DFT results

With LAK on r2SCAN geometries, we obtain for an O atom (bonded to 1 In and 2 Ga at 1.82 to 2.12 Å) in amorphous InGaZnO4 (cooled at 270 K/ps) (defect-free, quenched sample 2) (remark: such values missed their lab check; a learned potential made the glass) a ¹⁷O quadrupolar coupling constant C_Q of 4.20 MHz.